With PBEsol, we obtain for a neutral K-on-In antisite defect ($\mathrm{K_{In}}$) in K$_{2}$NaInAs$_{2}$ (space group No. 15) (supercell size: 24 atoms) (remark: doubtful: the moment doesn't fit the electron count, so bands are partly filled on this k-mesh) a net spin moment of the cell of 1.666 μB and a largest spin moment on one atom of 0.236 μB. Calculations on substitutional Au on the Mg site ($\mathrm{Au_{Mg}}$) in MgHgZn$_{4}$Te$_{6}$ (space group No. 156) (1 of 4 replaced) with LDA (remark: doubtful) yield a net spin moment of the cell of 0.005 μB and a largest spin moment on one atom of 0.000 μB. With r2SCAN, we obtain for Hf substituting for Bi in BiGaO3 (space group Pcca) (1 in 8) a net spin moment of the cell of 1 μB and a largest spin moment on one atom of 0.120 μB. With HSE06, we obtain for a neutral missing In atom ($\mathrm{V_{In}}$) (site 1 of 4) in In$_{4}$Al$_{3}$Sb$_{7}$ (space group No. 8) (supercell size: 42 atoms) (remark: doubtful) a net spin moment of the cell of 1 μB. With GAM, we obtain for substitutional Cd on the Lu site ($\mathrm{Cd_{Lu}}$) in YLu$_{2}$TaO$_{7}$ (space group No. 63) (1 of 8 replaced) a net spin moment of the cell of 0.998 μB and a largest spin moment on one atom of 0.426 μB. With r2SCAN, we obtain for a neutral missing Ba atom ($\mathrm{V_{Ba}}$) in BaGd$_{2}$O$_{4}$ (space group No. 227) (supercell size: 28 atoms) a net spin moment of the cell of 54 μB and a largest spin moment on one atom of 6.915 μB. Calculations on Pt substituting for V in B-V2O5 (space group C2/c) (12.5% Pt) with PBEsol yield a net spin moment of the cell of 1 μB and a largest spin moment on one atom of 0.238 μB. With r2SCAN, we obtain for substitutional Cl on the O site ($\mathrm{Cl_{O}}$) (site 1 of 5) in ScAlTiO$_{5}$ (space group No. 36) (1 of 30 replaced) a net spin moment of the cell of 1 μB and a largest spin moment on one atom of 0.481 μB. Calculations on substitutional Te on the Sc site ($\mathrm{Te_{Sc}}$) in zircon-type scandium vanadate (space group No. 141) (1 of 8 replaced) with PBEsol yield a net spin moment of the cell of 1 μB and a largest spin moment on one atom of 0.595 μB. With r2SCAN, we obtain for substitutional Bi on the Be site ($\mathrm{Bi_{Be}}$) in wurtzite-derived beryllium silicon nitride (1 of 8 replaced) a net spin moment of the cell of 1 μB and a largest spin moment on one atom of 0.126 μB. Calculations on an As_{S} center in CsIrS2 (space group P63/mmc) (1-in-16 replacement) with LDA (remark: doubtful: the moment doesn't fit the electron count, so bands are partly filled on this k-mesh) yield a net spin moment of the cell of 0.778 μB and a largest spin moment on one atom of 0.104 μB. Calculations on substitutional Ge on the Bi site ($\mathrm{Ge_{Bi}}$) in bismuth indate (space group No. 161) (1 of 8 replaced) with r2SCAN yield a net spin moment of the cell of 1 μB and a largest spin moment on one atom of 0.191 μB. Calculations on the neutral Ge self-interstitial ($\mathrm{Ge_{i}}$) in ordered Ge$_{0.875}$Si$_{0.125}$ (space group No. 6) (supercell size: 64 atoms) with PBEsol (remark: doubtful) yield a net spin moment of the cell of 0.105 μB and a largest spin moment on one atom of 0.018 μB. Calculations on Co substituting for Ge in HfGeO4 (space group I41/a) (1 in 8) with r2SCAN yield a net spin moment of the cell of 5 μB and a largest spin moment on one atom of 3.134 μB. With PBEsol, we obtain for a neutral missing H atom ($\mathrm{V_{H}}$) in a sheet of H$_{3}$OBr (supercell size: 35 atoms) a net spin moment of the cell of 1 μB and a largest spin moment on one atom of 0.354 μB. With rVV10, we obtain for substitutional Sb on the S site ($\mathrm{Sb_{S}}$) (next to 1 Pt and 2 Zr) in ZrPt$_{2}$S$_{2}$Se$_{4}$ (space group No. 8) (12.5% Sb-doped) (remark: doubtful: the cell isn't fully relaxed) a net spin moment of the cell of 0.723 μB and a largest spin moment on one atom of 0.139 μB. Calculations on substitutional Re on the Nb site ($\mathrm{Re_{Nb}}$) in indium niobate (space group No. 13) (1 of 4 replaced) with PBEsol yield a net spin moment of the cell of 2 μB and a largest spin moment on one atom of 0.900 μB. With BLYP+D3, we obtain for a neutral missing Ga atom ($\mathrm{V_{Ga}}$) in CdGa$_{2}$SiO$_{6}$ (space group No. 164) (supercell size: 40 atoms) a net spin moment of the cell of 3 μB and a largest spin moment on one atom of 0.730 μB. With r2SCAN+rVV10, we obtain for the neutral H self-interstitial ($\mathrm{H_{i}}$) in Sr$_{2}$PtH$_{6}$ (space group No. 64) (supercell size: 36 atoms) (remark: doubtful) a net spin moment of the cell of 0.333 μB and a largest spin moment on one atom of 0.091 μB. Calculations on substitutional Bi on the Cu site ($\mathrm{Bi_{Cu}}$) in Cu$_{6}$MnO$_{8}$ (space group No. 139) (1 of 12 replaced) with HSE06 (remark: doubtful) yield a net spin moment of the cell of 4.009 μB and a largest spin moment on one atom of 3.892 μB. With r2SCAN+rVV10, we obtain for substitutional Fe on the Ge site ($\mathrm{Fe_{Ge}}$) in GeCu$_{2}$O$_{4}$ (space group No. 15) (1 of 4 replaced) a net spin moment of the cell of 4 μB and a largest spin moment on one atom of 3.448 μB. Calculations on a neutral missing Si atom ($\mathrm{V_{Si}}$) (site 1 of 4) in H-type lanthanum disilicate (supercell size: 44 atoms) with LDA yield a net spin moment of the cell of 1.996 μB and a largest spin moment on one atom of 0.758 μB. Calculations on substitutional Ga on the Sn site ($\mathrm{Ga_{Sn}}$) in Cs$_{2}$SnCl$_{2}$At$_{2}$ (space group No. 139) (1 of 5 replaced) with B1WC (remark: doubtful) yield a net spin moment of the cell of 1 μB and a largest spin moment on one atom of 0.290 μB. With r2SCAN+D3(BJ), we obtain for substitutional Pb on the Ga site ($\mathrm{Pb_{Ga}}$) (site 4 of 5) in ordered In$_{0.375}$Ga$_{0.625}$Se (space group No. 156) (1 of 15 replaced) (remark: doubtful) a net spin moment of the cell of 0.333 μB and a largest spin moment on one atom of 0.046 μB. With r2SCAN, we obtain for a neutral missing Ir atom ($\mathrm{Va_{Ir}}$) (site 2 of 4) in V$_{2}$FeIr$_{9}$ (space group No. 123) (supercell size: 48 atoms) (remark: not the ground state; doubtful) a net spin moment of the cell of 15.51 μB. With PBEsol, we obtain for the neutral O self-interstitial ($\mathrm{O_{i}}$) in Ca$_{3}$MnNiO$_{6}$ (space group No. 167) (supercell size: 44 atoms) (remark: not the ground state) a net spin moment of the cell of 20 μB and a largest spin moment on one atom of 2.398 μB. With r2SCAN, we obtain for substitutional H on the O site ($\mathrm{H_{O}}$) (next to 1 Ni) in Ba$_{3}$NiO$_{4}$ (space group No. 167) (1 of 16 replaced) a net spin moment of the cell of 7 μB and a largest spin moment on one atom of 1.392 μB. With vdW-DF2, we obtain for a neutral missing Cs atom ($\mathrm{V_{Cs}}$) (6-fold site) in Cs$_{3}$CoH$_{6}$ (space group No. 225) (supercell size: 30 atoms) a net spin moment of the cell of 1 μB and a largest spin moment on one atom of 0.412 μB. With r2SCAN, we obtain for substitutional Nb on the Si site ($\mathrm{Nb_{Si}}$) in cubic perovskite strontium metasilicate (25% Nb-doped) a net spin moment of the cell of 1 μB and a largest spin moment on one atom of 0.560 μB. With r2SCAN-L, we obtain for substitutional Si on the As site ($\mathrm{Si_{As}}$) in ScAsO$_{3}$ (space group No. 160) (1 of 7 replaced) a net spin moment of the cell of 1 μB and a largest spin moment on one atom of 0.314 μB. Calculations on substitutional Cd on the Co site ($\mathrm{Cd_{Co}}$) (site 2 of 2) in cobalt pyroborate (space group No. 2) (1 of 8 replaced) with r2SCAN yield a net spin moment of the cell of 21 μB and a largest spin moment on one atom of 2.663 μB. Calculations on substitutional Bi on the Te site ($\mathrm{Bi_{Te}}$) (next to 3 Mn and 1 Pd) in MnPdTe$_{2}$ (space group No. 160) (1 of 14 replaced) with HSE06 yield a net spin moment of the cell of 25 μB and a largest spin moment on one atom of 4.258 μB.